Simulation summary

Q: What does PBEsol give for CoTe5 [Cmmm]?
A: The N(E) within ~0.2 eV of EF is 0.600 states/eV per atom.

Task: estimate the WC result for B6Hf2Nb [P6/mmm].
Answer: N(E) within ~0.2 eV of EF 0.204 states/eV per atom

Q: What does r²SCAN give for Hf2ZrVN4 [Pmmm] (on the lattice of Hf2ZrTiN4)?
A: The N(E) within ~0.2 eV of EF is 0.281 states/eV per atom, the spin polarisation near the Fermi level is -0.64 %, the Hill-averaged shear modulus GH is 166.7 GPa, the modulus of elasticity (Hill average) is 412.5 GPa, the maximum local spin moment is 1.949 Bohr magnetons and the isotropic Poisson ratio (VRH) is 0.237.

Task: estimate the LAK result for PPbZr2 [P6_3/mmc] (-1.5% biaxial strain in the (10-10) plane) (remark: doubtful: the average over energy may be far from the value at the Fermi level itself, and can even change the other way).
Answer: N(E) within ~0.2 eV of EF 0.682 states/eV per atom

Task: estimate the OFR2 result for TiIn7 [Fm-3m].
Answer: N(E) within ~0.2 eV of EF 0.689 states/eV per atom

Q: What does PBEsol give for TaV2P3 [Immm] (at 3 GPa)?
A: The N(E) within ~0.2 eV of EF is 0.801 states/eV per atom.

Q: What does r²SCAN give for GeNi [C2/m] (+0.5% biaxial strain in the (001) plane)?
A: The N(E) within ~0.2 eV of EF is 0.368 states/eV per atom, the E(ε) − E(0) is 0.529 meV per atom and the mean in-plane normal stress in the tension-positive convention is 1.299 GPa.

Task: estimate the LDA result for Au2ScZn [Fm-3m].
Answer: N(E) within ~0.2 eV of EF 0.476 states/eV per atom and average band velocity magnitude at EF 7.282 10⁵ m/s